Calculated properties

Crystal  System  Theory  Remark  Activation energy of the vacancy hop relative to W's own (barrier difference less binding) [eV]
Li at an W site in a-W₅₀Si₂₀N₃₀  mean over sites  r2SCAN  not checked against measurements; a learned potential made the glass; only 1 site gave a value; sites were chosen for an easy hop of the host's atom  -0.99